Within ωB97X-D3(BJ), gaseous ICl3⁻ (doublet, anion of: iodine trichloride) is found to have a center-to-ligand d_min(I–Cl) of 2.497 angstrom, a longest I–Cl distance from the central atom to a ligand of 2.766 angstrom, a smallest Cl–I–Cl bond angle of 92 ° and a maximum Cl-I-Cl angle of 177 °.